DFT results

r2SCAN with half a core hole predicts that an O atom (neighbours Ga at 1.82 Å (which has 4 O), Ga at 1.89 Å (4 O), In at 2.24 Å (6 O); 1.53 Å from the defect) at an O vacancy (charge +2; the missing O was bonded to 2 Ga and 1 Zn; nearest metals Ga at 1.9 Å, Ga at 2.0 Å, Zn at 2.7 Å, Zn at 2.8 Å and Zn at 3.2 Å) in melt-quenched amorphous InGaZnO$_{4}$ (quench rate 3 K/ps) (broadened by 1 eV, energy scale aligned to the experimental peak of ZnO) (remark: not checked against measurements; a learned potential made the glass) has an O K-edge XANES peak height (absolute cross section, peak 1 of 4) of 1.23 Mb, a cross section at the 2nd of 4 maxima in the O K-edge NEXAFS of 0.93 Mb, a peak absorption cross section σ$_{peak}$ at the oxygen K edge (3rd peak out of 4) of 0.89 Mb and a σ$_{peak}$ (O K-edge, peak 4 of 4) of 0.47 Mb.